First-principles data

r²SCAN+rVV10 gives the reaction RuCp2 → Ru(C5H5)* + C5H5* (dissociative adsorption) on Ir(111) clean surface (periodic surface cell, 1.02 nm²) a ZPE(adsorbed state before reaction) − ZPE(separated reactants) of -0.01 eV.
r²SCAN+rVV10 gives the reaction Si-H* + Cu(acac)2 → Si-Cu(acac)* + Hacac (ligand exchange on a hydrogen-ended surface) on H-saturated Si(100)-(2×1) dimer surface, one H per dimer atom (periodic surface cell, 1.18 nm²) a ZPE(adsorbed state before reaction) − ZPE(separated reactants) of -0.01 eV and a change in the reaction energy on including ZPE, for separated reactants going to separated products of 0.08 eV.